Computed values

HSE06 on r²SCAN geometries gives an O atom (bonded to 1 In, 1 Ga and 2 Zn; 3.47 Å from the defect) at an O vacancy (charge 0; the missing O was bonded to 1 In, 1 Ga and 2 Zn; nearest metals Zn at 1.7 Å, Zn at 1.7 Å, Ga at 1.7 Å, In at 2.4 Å and In at 3.4 Å) in amorphous InGaZnO4 (cooled at 270 K/ps) (remark: such values missed their lab check; a learned potential made the glass; includes a lasting rearrangement of the glass) a C_Q(¹⁷O) of -3.60 MHz.